LiScZr2O6 (R3) by SevenNet-0+D3(BJ) (machine-learned potential) → shear modulus (Hill average) 62.85 GPa, Young's modulus (Hill average) 161.2 GPa, elastic constant C11 217.3 GPa, elastic constant C12 95.64 GPa, elastic constant C13 78.26 GPa, elastic constant C33 181.2 GPa
spinel Li2MoO4 by PBEsol → shear modulus (Hill average) 38.08 GPa, Young's modulus (Hill average) 97.00 GPa, elastic constant C11 106.2 GPa, elastic constant C12 54.11 GPa, elastic constant C44 49.09 GPa
HfGe2Si3N8 (Pm, no. 6) by MACE-MPA-0 (machine-learned potential) → shear modulus (Hill average) 57.10 GPa, Young's modulus (Hill average) 154.2 GPa, Poisson's ratio (Hill average) 0.350, longitudinal speed of sound in a polycrystal 7.006 km/s, transverse speed of sound in a polycrystal 3.361 km/s, elastic Debye temperature 488.7 K
intermetallic Co3Cu7 (C2/m, no. 12) by PET-OMat-S (machine-learned potential) → shear modulus (Hill average) 54.64 GPa, Young's modulus (Hill average) 146.4 GPa, Poisson's ratio (Hill average) 0.339, longitudinal speed of sound in a polycrystal 5.022 km/s, transverse speed of sound in a polycrystal 2.477 km/s, elastic Debye temperature 365.8 K
intermetallic HfMnCoSn (F-43m, no. 216) by PET-OMat-S (machine-learned potential) → shear modulus (Hill average) 92.77 GPa, Young's modulus (Hill average) 235.0 GPa, elastic constant C11 293.9 GPa, elastic constant C12 104.9 GPa, elastic constant C44 91.61 GPa, Poisson's ratio (Hill average) 0.267
Tl2BaCd2Se4 (thallium barium cadmium selenide) (C2/m, no. 12) by PBEsol → shear modulus (Hill average) 6.50 GPa, Young's modulus (Hill average) 17.71 GPa, Poisson's ratio (Hill average) 0.362, longitudinal speed of sound in a polycrystal 2.134 km/s, transverse speed of sound in a polycrystal 0.993 km/s
Hf2TiMoN2 (hafnium titanium molybdenum nitride) (Amm2, no. 38) by PET-OMat-S (machine-learned potential) → shear modulus (Hill average) 90.51 GPa, Young's modulus (Hill average) 237.8 GPa, Poisson's ratio (Hill average) 0.314, longitudinal speed of sound in a polycrystal 5.618 km/s, transverse speed of sound in a polycrystal 2.927 km/s, elastic Debye temperature 406.0 K
Pb3SnSe4 (lead tin selenide) (Cmmm, no. 65) by GFN1-xTB (tight binding) → shear modulus (Hill average) 48.64 GPa, Young's modulus (Hill average) 125.4 GPa, Poisson's ratio (Hill average) 0.289, longitudinal speed of sound in a polycrystal 4.319 km/s, transverse speed of sound in a polycrystal 2.353 km/s, elastic Debye temperature 267.4 K
Sn2GeTeSe3 (P1, no. 1), P1 ordering, 46% unlike pairs by PET-OMat-S (machine-learned potential) → shear modulus (Hill average) 10.64 GPa, Young's modulus (Hill average) 28.19 GPa, highest zone-centre vibration of the computed cell 185.1 cm⁻¹, energy relative to the Cm order -4.705 meV/atom, Poisson's ratio (Hill average) 0.324, longitudinal speed of sound in a polycrystal 2.696 km/s
B1 InN, lattice parameters set to HfN values by CHGNet 0.3.0 (machine-learned potential) → shear modulus (Hill average) 61.34 GPa, Young's modulus (Hill average) 173.4 GPa, elastic constant C11 461.5 GPa, elastic constant C12 268.3 GPa, elastic constant C44 44.88 GPa, Poisson's ratio (Hill average) 0.413
intermetallic CoRuNi2Cu8 (I4/mmm, no. 139) by MACE-MPA-0 (machine-learned potential) → shear modulus (Hill average) 56.83 GPa, Young's modulus (Hill average) 151.4 GPa, elastic constant C11 187.4 GPa, elastic constant C12 140.0 GPa, elastic constant C13 128.6 GPa, elastic constant C33 183.5 GPa
CuScTe2 (copper scandium telluride) (I-42d, no. 122) by SevenNet-0 (machine-learned potential) → shear modulus (Hill average) 9.43 GPa, Young's modulus (Hill average) 26.52 GPa, elastic constant C11 56.24 GPa, elastic constant C12 44.59 GPa, elastic constant C13 42.13 GPa, elastic constant C33 53.64 GPa